First-principles data

1. ScZrAs2 in I41/amd: r2SCAN volume-normalised absorption cross-section of a small spherical particle in water over 400–700 nm 12 μm²/μm³, volume-normalised absorption cross-section of a small spherical particle in water over 700–1350 nm 12 μm²/μm³